An O atom (bonded to 2 In and 1 Ga at 1.84 to 2.19 Å) in amorphous InGaZnO4 of low density (4.75 g/cm³) (defect-free, quenched sample 4) was studied in r2SCAN with semicore states (remark: such values missed their lab check; a learned potential made the glass), where its ¹⁷O quadrupole coupling constant (C_Q) equals 5.14 MHz.